We ran GGA-PBEsol on CoAuIn<sub>2</sub>Al<sub>2</sub> (space group R-3m, No. 166) and found that its electronic density of states near the Fermi level (within about 0.2 eV) is 0.520 states/eV per atom. When the (100) surface of RuFe2 (space group Fmmm) (4.3 Å film) is calculated with GGA-PBEsol, the electronic density of states near the Fermi level (within about 0.2 eV) is 1.686 states/eV per atom, the degree of spin polarisation around E<sub>F</sub> is -10.10 % and the maximum local spin moment is 3.030 Bohr magnetons. We ran DFT-LDA on HfTiSe4 (space group C2/m) and found that its electronic density of states near the Fermi level (within about 0.2 eV) is 0.228 states/eV per atom. When the titanium carbide (0001) surface (space group P6<sub>3</sub>/mmc, No. 194) (12.9 Å slab) is calculated with rVV10 (remark: doubtful), the electronic density of states near the Fermi level (within about 0.2 eV) is 0.105 states/eV per atom. When a (100) film of TaTiSi<sub>2</sub> (slab thickness of about 10 Å, indexed in the ordered cell, Ti atoms nearest the surface replaced with W) is calculated with DFT-LDA (remark: doubtful), the electronic density of states near the Fermi level (within about 0.2 eV) is 0.740 states/eV per atom. We ran WC on the ε-Ag<sub>3</sub>Sn (100) surface (9.6 Å slab) and found that its electronic density of states near the Fermi level (within about 0.2 eV) is 0.241 states/eV per atom. When the tungsten (311) surface (5.8 Å slab) is calculated with GGA-PBE, the electronic density of states near the Fermi level (within about 0.2 eV) is 0.912 states/eV per atom. We ran GGA-PBE on the AgTe<sub>2</sub>Se (100) surface (space group I4/mmm, No. 139) (5.8 Å slab) and found that its electronic density of states near the Fermi level (within about 0.2 eV) is 0.379 states/eV per atom. When a (010) film of HfWO4 (about 10 Å thick ({110} on the underlying tetragonal axes), with S for the outermost O) is calculated with WC, the electronic density of states near the Fermi level (within about 0.2 eV) is 0.590 states/eV per atom. When B2 TiRu (space group Pm-3m, No. 221) is calculated with r2SCAN meta-GGA, the electronic density of states near the Fermi level (within about 0.2 eV) is 0.222 states/eV per atom and the mean carrier speed at the Fermi energy is 7.372 10⁵ m/s. We ran LDA (VWN) on the Ti<sub>2</sub>Ag (001) surface (space group I4/mmm, No. 139) (5.9 Å slab) and found that its electronic density of states near the Fermi level (within about 0.2 eV) is 2.084 states/eV per atom. We ran RPBE on HfTiSi4 (space group F222) and found that its electronic density of states near the Fermi level (within about 0.2 eV) is 0.342 states/eV per atom. When the TaIrSi (010) surface (space group Pnma, No. 62) (3.8 Å slab) is calculated with GGA-PBE, the electronic density of states near the Fermi level (within about 0.2 eV) is 0.818 states/eV per atom. When RhCo (space group P6<sub>3</sub>/mmc, No. 194) is calculated with GGA-PBEsol, the electronic density of states near the Fermi level (within about 0.2 eV) is 1.496 states/eV per atom, the mean carrier speed at the Fermi energy is 2.973 10⁵ m/s, the degree of spin polarisation around E<sub>F</sub> is -11.45 %, the Voigt–Reuss–Hill shear modulus is 117.1 GPa, the Young's modulus (Voigt–Reuss–Hill average) is 299.9 GPa and the C<sub>11</sub> is 427.8 GPa. We ran rev-vdW-DF2 on a sheet of Ga<sub>2</sub>Se<sub>2</sub>Te (space group R-3m, No. 166) (1-layer) and found that its electronic density of states near the Fermi level (within about 0.2 eV) is 0.281 states/eV per atom. We ran r²SCAN+D3(BJ) on the Lu<sub>4</sub>IrCuZn<sub>2</sub> (10-10) surface (space group R-3m, No. 166) (6.9 Å slab) and found that its electronic density of states near the Fermi level (within about 0.2 eV) is 0.569 states/eV per atom.